Simulation summary

Task: estimate the harmonic transition-state theory on RPBE//rev-vdW-DF2 result for SiH2Cl2* → SiHCl2* + H* over Si-terminated CoSi2(111) in the presence of 3.6 CO per nm² (1.12 nm² cell) (remark: the reactant is unbound in this method, so this means little).
Answer: log₁₀ of the forward rate constant kf (s⁻¹) at 200 °C 2.6, log₁₀ of the forward rate constant kf (s⁻¹) at 300 °C 4.2 and log₁₀ of the forward rate constant kf (s⁻¹) at 400 °C 5.4

Q: What does RPBE on r2SCAN geometries give for La migration by the vacancy mechanism in MoC (P-6m2) (on Mo's site, paired with a vacancy of Mo) (remark: not checked against measurements; activation energies built on it missed their lab check)?
A: The migration energy for three-dimensional diffusion is 4.27 eV and the peak energy of the highest impurity–vacancy exchange step, measured from the most strongly bound impurity–vacancy pair is 0.57 eV.

Q: What does r2SCAN+rVV10 on r2SCAN geometries give for an extra Rh atom in low-density amorphous SiO2 (charge +2, Fermi level at mid-gap, mean over cells' lowest sites) (remark: not checked against measurements; the glass is a bond-switching model)?
A: The incorporation energy with respect to bulk Rh is 6.46 eV and the formation energy with μ_Rh set to the energy of an isolated Rh atom is 0.68 eV.

Q: What does r2SCAN+rVV10 give for a ferroelectric Pca2_1 HfO2(111) film sandwiched between Ru(0001) electrodes under short-circuit conditions (6 cation planes thick, hcp Ru strained to fit the film, abrupt single-domain model, polarization counted from cubic fluorite, with 1/2 O removed and 1/2 N added for each outermost cation at its top interface, polarized toward the top interface, at the interface that the polarization points toward) (remark: not checked against measurements)?
A: The maximum vertical offset Δz of the film's O from its outermost cations (positive toward the electrode) is 0.47 Å.

Task: estimate the transition-state theory with Eckart tunneling on PBE0-D3(BJ)//ωB97X-D3(BJ) result for the gas-phase ligand exchange Ir(hfac)(CO)2 + BH3 → IrH(CO)2 + BH2OC(CF3)(CHC(CF3)(O)) (hfac: hexafluoroacetylacetonate) (remark: not checked against measurements; overstated, as the saddle lies below the reactants).
Answer: common logarithm of the high-pressure limiting rate coefficient in cm³ molecule⁻¹ s⁻¹ at 100 °C -13.8, common logarithm of the high-pressure limiting rate coefficient in cm³ molecule⁻¹ s⁻¹ at 200 °C -13.7, common logarithm of the high-pressure limiting rate coefficient in cm³ molecule⁻¹ s⁻¹ at 300 °C -13.6 and common logarithm of the high-pressure limiting rate coefficient in cm³ molecule⁻¹ s⁻¹ at 400 °C -13.5

Task: estimate the PBEsol on HSE06 geometries result for the point defect Mo_Sn in cassiterite (stannic oxide) (charge +1, spin 1/2, about D2h symmetry, nucleus: Mo with 6 O at 1.94 to 1.99 Å, part of the defect and with the most spin).
Answer: Voronoi spin population of the atom 0.689 electrons

Task: estimate the r2SCAN with semicore states result for an O atom (bonded to 1 In and 2 Ga at 1.79 to 2.18 Å) in In-Ga-O in the amorphous phase (In:Ga at. ratio 1:1) (defect-free, quenched sample 5) (remark: such values missed their lab check; a learned potential made the glass).
Answer: oxygen-17 quadrupolar coupling C_Q 5.10 MHz

Task: estimate the HSE result for the point defect Mn_Al in wurtzite aluminum nitride (P63mc, no. 186) (charge +1, spin 3/2, about Cs symmetry).
Answer: summed spin population Σρ(Al) 0.09 electrons, summed spin population Σρ(Mn) 3.06 electrons and summed spin population Σρ(N) -0.14 electrons

Q: What does PBEsol ΔSCF on r2SCAN+rVV10 geometries give for a Cl atom (in Cl3W; bonded to W, and to Ir of the surface; one of 2 alike) of the adsorbed product of the step WCl4* → WCl3* + Cl* (earlier: WCl5 dissociates at its bond to Cl) on bare Ir(111) (coverage 0.98 per nm²) (remark: its lab check passed, but had no case like this; the product may have lower forms)?
A: The Cl 2p3/2 binding energy (referenced to the Fermi level, calibrated to one measured line) is 198.85 eV.

Q: What does GGA-PBEsol give for the band of the Hf-O stretch of O bonded to three Hf and Si (mixed with the skeletal bend at Si bonded to two Cl, two O and Si; one mode per cell) at the reacting site after the step O-H* + Si2Cl6 → O-Si(SiCl3)Cl2* + HCl (SiCl3 = trichlorosilyl) on HfO2(-111) (monoclinic, hydroxylated, terminal OH 2.3/nm², bridging OH 2.3/nm²) (1.3 nm² cell) (remark: such values missed their lab check in r2SCAN+rVV10; the product may have lower forms; less sure, as it couples to atoms that were held)?
A: The ω_harm is 439 cm^-1.

Task: estimate the PBE0-D3(BJ)/SMD//B3LYP-D4 result for Si–N bond scission by aqueous HF/H3PO4 in the SiN_x model cluster Si(NH2)3-N(SiH3)2 (3 further explicit waters, etchant at 1 mol/L, its parts already together, a second alternative to the lowest path found, associative path) (remark: this method missed its lab check; rough, as a constrained structure stands in for a saddle; ωB97M-V's Si-N barriers are far below those from measured etch rates).
Answer: largest free energy barrier at 25 °C measured from the reactants or any preceding minimum 112.7 kJ mol⁻¹

Task: estimate the r²SCAN result for an O atom (bonded to 2 Ga and 1 Zn; 2.71 Å from the defect) at an O vacancy (charge 0; the missing O was bonded to 2 Ga and 1 Zn; nearest metals Ga at 0.9 Å, Ga at 2.0 Å, Zn at 2.2 Å, Zn at 2.9 Å and Ga at 3.2 Å) in a-InGaZnO (In:Ga:Zn = 2:3:1) (remark: not checked against measurements; a learned potential made the glass; includes a lasting rearrangement of the glass; with the core hole its sign may differ).
Answer: initial-state O 1s core-level shift (CLS) from the mean O binding energy in the defect-free film 0.16 eV and initial-state contribution to the O 1s binding energy shift, referenced to the same atom with no defect present 0.30 eV

Task: estimate the r2SCAN+rVV10 result for a neutral C atom on As's site in clean GaAs(110), strained by −3.0% in its plane (1.27 nm² cell) (remark: this method missed its lab check).
Answer: E_seg (layer 6 → top layer), negative if favorable 0.51 eV, segregation energy from the 6th to the 2nd atomic layer, negative if favorable -0.08 eV, E(layer 3) − E(layer 6) 0.17 eV and energy change on moving the atom from the sixth to the fourth layer -0.03 eV

Task: estimate the r2SCAN+rVV10 result for the polar Pca2₁ phase of HfO2 with 6.25 cat.% Y and compensating vacancies on 1.56% of O sites ((001) film at -3% biaxial strain, one quasi-random Hf30Y2O63 cell, lowest unconstrained path found for polarization reversal in 32 formula units) (remark: not checked against measurements; the path passes a structure below both polar states).
Answer: polarization switching barrier 26.3 meV per formula unit

Task: estimate the DD-r2SCAN result for N_O–S_O in B4 zinc(II) oxide (in its lowest form at each charge) (remark: its two charges lie on unlike sites or axes; not checked against measurements).
Answer: charge-state transition level (1+/0) referenced to the VBM 1.15 eV, dε(+1/0)/dP, referenced to the VBM -10 meV/GPa and d[EC − ε(+1/0)]/dP 25 meV/GPa

Task: estimate the GGA-PBEsol result for aluminum and vanadium co-doped o-HfO2 (Pbcn), dopant contents 6.25% Al and 6.25% V of cation sites (stress-free, one quasi-random Hf28Al2V2O64 cell) (remark: not checked against measurements).
Answer: shortest pseudocubic lattice parameter 4.858 Å, middle pseudocubic lattice parameter 5.135 Å and largest of the three pseudocubic cell lengths 5.654 Å